{"formula": "Ge5 Ti6", "sg": "#72", "case": "r²SCAN meta-GGA geometry, axes labelled b, a, c from longest to shortest", "xc": "LAK", "a-axis ρ₀λ figure of merit in the constant-mean-free-path approximation [×10⁻¹⁶ Ω m²]": 24.3, "ρλ along the b axis at constant λ [×10⁻¹⁶ Ω m²]": 42.0, "ρ₀λ product along c (constant mean free path approximation) [×10⁻¹⁶ Ω m²]": 14.0, "resistivity-mean free path product ρλ in the constant-λ approximation (from the orientationally averaged conductivity) [×10⁻¹⁶ Ω m²]": 22.0}
{"formula": "isolated neutral I–Ir atom pair", "case": "most stable electronic state found within the spin-unrestricted approach", "xc": "scalar-relativistic r2SCAN", "2M_S at R = 0.9 Å": 0.00, "2M_S at R = 1 Å": 0.00, "2M_S at R = 1.1 Å": 0.00, "2M_S at R = 1.2 Å": 2, "2M_S at R = 1.3 Å": 2, "2M_S at R = 1.4 Å": 2}
{"formula": "BBB adsorbate on the Ni/Si-terminated NiSi(111) facet", "xc": "RPBE//rev-vdW-DF2", "remark": "the same calculation in rev-vdW-DF2 missed its lab check; the surface itself rearranges", "ΔE_f [BH3(g)/H2(g) reference] [eV]": -1.34}
{"formula": "lutetium-doped tetragonal Hf0.5Zr0.5O2 (space group P42/nmc) with Lu on 6.25% of its cation sites and compensating vacancies on 1.56% of its O sites", "case": "lattice-matched to the polar phase's (001) plane under 0% biaxial strain, own minimum-energy orientation, cation disorder from a single Hf15Zr15Lu2O63 SQS", "xc": "DFT-PBEsol", "remark": "not checked against measurements; the tetragonal cell is distorted, and is tetragonal only on average", "direction-averaged optical permittivity": 5.26}
{"formula": "gas-phase reaction ScH3 + NH3 → ScH2(NH2) + H2", "xc": "r2SCAN-D4//PBE0-D3(BJ)", "remark": "not checked against measurements", "enthalpy change of the reaction at 298 K [kJ/mol]": -128.7}
{"formula": "clean (001) surface of C54-TiSi2", "case": "reaction aniline → C6H6N* + H* (by C-H scission), 1.57 nm² surface unit cell, gas-phase pressure of 10 Pa", "xc": "transition-state theory on optB88-vdW//r2SCAN+rVV10", "remark": "r2SCAN+rVV10 missed its lab check on sticking probabilities; assumes that the H is carried off; includes a rearrangement of the surface; the slab has a lower form; with estimated vibrations", "log₁₀ of the net reaction rate per surface site (s⁻¹) at 150 °C, side reactions ignored": -2.2, "log₁₀ of the net reaction rate per surface site (s⁻¹) at 250 °C, side reactions ignored": 0.6, "log₁₀ of the net reaction rate per surface site (s⁻¹) at 350 °C, side reactions ignored": 1.9, "log₁₀ of the net reaction rate per surface site (s⁻¹) at 450 °C, side reactions ignored": 1.7}
{"formula": "baddeleyite-type hafnium oxide", "case": "Co at an interstitial site", "xc": "DFT (r2SCAN)", "Bader charge on Co for defect charge state q = +4 [e]": 1.53, "Bader charge on Co for defect charge state q = +3 [e]": 1.39, "Bader charge on Co for defect charge state q = +2 [e]": 1.09, "Bader charge on Co for defect charge state q = 0 [e]": 0.40, "Bader charge on Co for defect charge state q = -1 [e]": 0.04}
{"formula": "HF adsorbed on bare zinc-blende ZnS(110)", "case": "0.82 intact molecules per nm²", "xc": "rev-vdW-DF2//r2SCAN+rVV10", "remark": "the same calculation in r2SCAN+rVV10 missed its lab check", "E_ad (negative values indicate attraction to the surface) [eV]": -0.52}
{"formula": "pristine RuAl(110)", "case": "Si atom (bonded to H and 3 Cl) of intact adsorbed SiHCl3, coverage 1.00 × 10¹⁴ cm⁻²", "xc": "PBEsol ΔSCF on r2SCAN+rVV10 geometries", "remark": "not checked against measurements; at best metastable, as a reacted form is lower", "E_B(Si 2p3/2) + φ(adsorbate-free surface) − E_B(Si 2p3/2 of gaseous SiHCl3, site bonded to H and 3 Cl) [eV]": -1.84}
{"formula": "a-InGaZnO4 at a low density of 5.53 g/cm³", "case": "In atom (bonded to 5 O; 2.84 Å from the defect) at an O vacancy holding two H (charge +2; as one H on metal and a hydroxyl; the missing O was bonded to 3 In and 1 Ga; nearest metals Ga at 1.9 Å, In at 2.3 Å, In at 2.4 Å, In at 2.6 Å and In at 3.5 Å)", "xc": "DFT (r2SCAN)", "remark": "such values missed their lab check, which had only other elements; a learned potential made the glass; includes a lasting rearrangement of the glass", "nuclear quadrupole interaction constant C_Q(¹¹⁵In) [MHz]": 109, "electric field gradient asymmetry parameter": 0.88}
{"formula": "TiO2 (anatase) with mixed substitutional and interstitial Be doping (1 in place of Ti and 1 interstitial per 16 f.u.)", "case": "relaxed to zero stress, lowest-energy configuration sampled, SG P1, axes as in ideal anatase, a ≤ b", "xc": "DFT-PBEsol", "remark": "not checked against measurements; includes local shifts around the defects", "average polar displacement of Ti along a [Å]": 0.046, "mean Ti polar displacement along the b axis [Å]": 0.005, "site-averaged Ti polar displacement δ_c [Å]": 0.019}
{"formula": "reaction Co(CH3C(CH2)CH3)(tmeda)Cl* → Co(tmeda)Cl* + CH3C(CH2)CH3* on Al/Co-terminated CoAl(110)", "case": "tmeda: tetramethylethylenediamine", "xc": "harmonic transition-state theory on rev-vdW-DF2", "remark": "this method missed its lab check on barriers; the barrier may be far too high, as the path may not begin at the reactant's lowest pose; no saddle, as the path falls straight to the products; further bonds break past the saddle", "log10 of the reverse rate coefficient in s⁻¹ per surface site at 300 °C, for unit coverages of the reacting species": 0.1}